First-principles data

1. tantalum iron nitride Ta₄Fe₂N [Fd-3m, #227]: DFT (r2SCAN) mean phonon frequency ⟨ω⟩ for Ta atoms 145 1/cm, mean phonon frequency ⟨ω⟩ for Fe atoms 227 1/cm, mean phonon frequency ⟨ω⟩ for N atoms 549 1/cm
2. CuMnInSe3 [Cm]: r²SCAN+rVV10 mean phonon frequency ⟨ω⟩ for Cu atoms 116 1/cm, mean phonon frequency ⟨ω⟩ for Mn atoms 162 1/cm, mean phonon frequency ⟨ω⟩ for In atoms 122 1/cm, mean phonon frequency ⟨ω⟩ for Se atoms 152 1/cm